DFT results

1. monoclinic Au5Sn2 (C2/c): RPBE (remark: +1.14 eV and +0.76 eV on other faces) ΔE_O* − ΔE_OH* from RPBE 0.96 eV
2. monoclinic Ag5Sn2 (C2/c): RPBE (remark: +0.78 eV on another face) ΔE_O* − ΔE_OH* from RPBE 0.43 eV